Crystal, Symmetry, Method, Calculated band gap [eV], observed
BaB2Se6, Cmce, r2SCAN+rVV10, 1.96, -
As2Mg2Sn, P-3m1, TASK, 0.82, -
Gd2O3, Ia-3, hybrid DFT (HSE06), 5.15, band gap 5.4 eV (cubic)
Mo3NaSe5Tc3Te3, P1, hybrid DFT (HSE06), 1.12, -